RhPtGa4 in P4/mmm
functional: DFT (r2SCAN)
imaginary dielectric function ε2 (interband only) at 3 eV: 8.7
imaginary dielectric function ε2 (interband only) at 5 eV: 4.1

Cu5Sn in C2
functional: DFT (r2SCAN)
formation enthalpy: 0.05 eV per atom

K2Mo2O5(SeO3)2 in Pnma
functional: DFT (r2SCAN)
per-atom electron population of the occupied K(3p) states: 6.0
K 3p-band center vs. VBM (occupied states): -10.87 eV
per-atom electron population of the occupied Mo(4d) states: 3.4
Mo 4d-band center vs. VBM (occupied states): -4.04 eV
per-atom electron population of the occupied Se(4p) states: 2.1
Se 4p-band center vs. VBM (occupied states): -4.50 eV

TiFeIrZn in I-4m2
functional: DFT (r2SCAN)
theoretical Eg: 0.00 eV